DFT results

| formula | symmetry | method | result |
|---|---|---|---|
| Ca$_5$MgN | Immm | r2SCAN+rVV10 | magnitude of C$_Q$(N) 0.504 MHz; highest nuclear quadrupole resonance frequency of nitrogen 0.442 MHz |
| GdAsTe | Pnma | r2SCAN+rVV10 | magnitude of C$_Q$(As) 212 MHz; highest nuclear quadrupole resonance frequency of arsenic 108 MHz; electric field gradient (EFG) V$_{zz}$ at tellurium nuclei 5.82 ×10²¹ V/m²; η$_Q$(Te) 0.31 |
| LaSc$_2$Cu$_6$ | P6/mmm | r2SCAN meta-GGA | magnitude of C$_Q$(Sc) 10.1 MHz; highest nuclear quadrupole resonance frequency of scandium 2.16 MHz; electric field gradient (EFG) V$_{zz}$ at copper nuclei 5.50 ×10²¹ V/m²; η$_Q$(Cu) 0.85; magnitude of C$_Q$(Cu) 29.3 MHz; highest nuclear quadrupole resonance frequency of copper 16.3 MHz |
| C12H8Br2O4S2 | C2/c | r2SCAN+rVV10 | magnitude of C$_Q$(Br) 592 MHz; highest nuclear quadrupole resonance frequency of bromine 296 MHz |
| Rb$_2$Li$_2$NpTe$_4$ | C2/m | r2SCAN+rVV10 | magnitude of C$_Q$(Li) 0.026 MHz; highest nuclear quadrupole resonance frequency of lithium 0.013 MHz |
| SrBi$_2$Te$_4$ | R$\bar{3}$m | r2SCAN+rVV10 | magnitude of C$_Q$(Bi) 38.0 MHz; highest nuclear quadrupole resonance frequency of bismuth 6.34 MHz |
| Rb2VCl4F2 | C2/m | r2SCAN+U+rVV10 | magnitude of C$_Q$(V) 0.755 MHz; highest nuclear quadrupole resonance frequency of vanadium 0.153 MHz; electric field gradient (EFG) V$_{zz}$ at fluorine nuclei 4.31 ×10²¹ V/m²; η$_Q$(F) 0.07 |
| Sc$_2$Ti$_2$Sb$_2$N | I4/mmm | r2SCAN meta-GGA | magnitude of C$_Q$(Ti) 53.9 MHz; highest nuclear quadrupole resonance frequency of titanium 11.5 MHz; electric field gradient (EFG) V$_{zz}$ at antimony nuclei -1.20 ×10²¹ V/m²; η$_Q$(Sb) 0.74; magnitude of C$_Q$(Sb) 15.7 MHz; highest nuclear quadrupole resonance frequency of antimony 4.34 MHz |
| K$_4$V$_2$O$_5$S$_2$ | C2/m | r2SCAN meta-GGA | magnitude of C$_Q$(S) 7.55 MHz; highest nuclear quadrupole resonance frequency of sulfur 4.14 MHz |
| Cs2KBr3 | P-3m1 | r2SCAN+rVV10 | magnitude of C$_Q$(K) 1.15 MHz; highest nuclear quadrupole resonance frequency of potassium 0.575 MHz |
| Tl$_3$La$_2$BiSe$_6$ | C2/m | r2SCAN+rVV10 | magnitude of C$_Q$(Bi) 79.7 MHz; highest nuclear quadrupole resonance frequency of bismuth 13.2 MHz |
| MnAlO$_3$ | P$\bar{1}$ | r2SCAN+U | magnitude of C$_Q$(Al) 2.98 MHz; highest nuclear quadrupole resonance frequency of aluminum 0.857 MHz |
| Na$_6$BaO$_4$ | P4$_2$/nmc | r2SCAN meta-GGA | magnitude of C$_Q$(O) 1.88 MHz; highest nuclear quadrupole resonance frequency of oxygen 0.548 MHz |
| C$_7$H$_4$ONBr | P2$_1$ | r2SCAN+rVV10 | magnitude of C$_Q$(N) 6.14 MHz; highest nuclear quadrupole resonance frequency of nitrogen 5.34 MHz; electric field gradient (EFG) V$_{zz}$ at bromine nuclei 74.7 ×10²¹ V/m²; η$_Q$(Br) 0.05; magnitude of C$_Q$(Br) 557 MHz; highest nuclear quadrupole resonance frequency of bromine 279 MHz |
| MgCoSb | R$\bar{3}$m | r2SCAN meta-GGA | magnitude of C$_Q$(Co) 5.98 MHz; highest nuclear quadrupole resonance frequency of cobalt 1.27 MHz |
| CaTa$_2$O$_3$(PO$_4$)$_2$ | C2/c | r2SCAN meta-GGA | magnitude of C$_Q$(Ta) 824 MHz; highest nuclear quadrupole resonance frequency of tantalum 165 MHz; electric field gradient (EFG) V$_{zz}$ at phosphorus nuclei -2.24 ×10²¹ V/m²; η$_Q$(P) 0.36 |
| SrNi$_4$As$_2$ | Cmmm | r2SCAN meta-GGA | magnitude of C$_Q$(As) 47.5 MHz; highest nuclear quadrupole resonance frequency of arsenic 23.8 MHz |
| SrLa2IrO6 | P21/c | r2SCAN meta-GGA | magnitude of C$_Q$(Sr) 30.8 MHz; highest nuclear quadrupole resonance frequency of strontium 5.12 MHz |
| VMn2Rh | P4/mmm | r2SCAN meta-GGA | magnitude of C$_Q$(Mn) 17.1 MHz; highest nuclear quadrupole resonance frequency of manganese 4.66 MHz; electric field gradient (EFG) V$_{zz}$ at rhodium nuclei 3.86 ×10²¹ V/m²; η$_Q$(Rh) 0.00 |
| CaRu2B2 | C2/c | r2SCAN meta-GGA | magnitude of C$_Q$(Ru) 101 MHz; highest nuclear quadrupole resonance frequency of ruthenium 28.2 MHz |
| Mg$_2$NiPt | I4/mmm | r2SCAN meta-GGA | magnitude of C$_Q$(Ni) 3.14 MHz; highest nuclear quadrupole resonance frequency of nickel 1.57 MHz |
| SrMg$_3$In | P2$_1$/m | r2SCAN meta-GGA | magnitude of C$_Q$(In) 84.8 MHz; highest nuclear quadrupole resonance frequency of indium 13.4 MHz |
| MgZnGeO4 | P4122 | r2SCAN meta-GGA | magnitude of C$_Q$(Zn) 7.17 MHz; highest nuclear quadrupole resonance frequency of zinc 1.92 MHz; electric field gradient (EFG) V$_{zz}$ at germanium nuclei 1.77 ×10²¹ V/m²; η$_Q$(Ge) 0.71; magnitude of C$_Q$(Ge) 8.38 MHz; highest nuclear quadrupole resonance frequency of germanium 1.34 MHz |
| KEuBr$_3$ | Cmcm | r2SCAN+rVV10 | magnitude of C$_Q$(Eu) 65.0 MHz; highest nuclear quadrupole resonance frequency of europium 18.2 MHz |